Calculated properties

According to DFT (LDA), ordered WTe₁.₂₅Se₀.₇₅ (space group Cm) (remark: doubtful: it includes the strain energy of another functional's geometry) has an energy of mixing from WSe2 and WTe2 in the P63/mmc structure of 15.53 meV/atom.